First-principles data

With rev-vdW-DF2, we obtain for solid Os(C5H4Br)(C5H5) (C5H4Br has SMILES Brc1ccc[cH-]1) (molecular crystal, space group P21/m, 2 formula units per primitive cell, hypothetical packing copied from the Ru analogue) a mean Os–C bond distance of 2.200 Å, a nearest Br–H distance between neighboring molecules of 2.92 Å, a nearest Br–C distance between neighboring molecules of 3.49 Å, a nearest C–H distance between neighboring molecules of 2.85 Å and a nearest Os–C distance between neighboring molecules of 4.16 Å.
With rev-vdW-DF2, we obtain for solid Os(C5Me5)(C11H11) (C11H11 has SMILES Cc1ccc(C)[c-]2cccc12) (molecular crystal, space group P21/c, 4 formula units per primitive cell, hypothetical packing copied from the Ru analogue) a mean Os–C bond distance of 2.202 Å, a nearest C–H distance between neighboring molecules of 2.62 Å, a shortest intermolecular d(H···H) of 2.21 Å and a shortest intermolecular d(C···C) of 3.42 Å.